Simulation summary

HfMoSi2C4 (P3m1), +2% biaxial strain in the (0001) plane, other dimensions held | LDA+SOC (remark: doubtful: the average over energy may be far from the value at the Fermi level itself, and can even change the other way) | DOS near EF (about ±0.2 eV) 0.342 states/eV per atom